When HCO adsorbed on Ir(111) precovered with 2.9 CH2CHCH2 per nm² (1.03 nm² cell) is calculated with rev-vdW-DF2, the shortest bond from adsorbate C to surface Ir is 1.94 Å, the shortest bond from adsorbate O to surface Ir is 2.20 Å, the C-H bond length within the adsorbate is 1.11 Å and the C-O bond length within the adsorbate is 1.27 Å.